DFT results

MgIr2B2 (I4/mmm)
functional: r2SCAN meta-GGA
magnitude of the Ir quadrupole coupling constant: 687 MHz
position of the highest-frequency peak in the iridium NQR spectrum: 344 MHz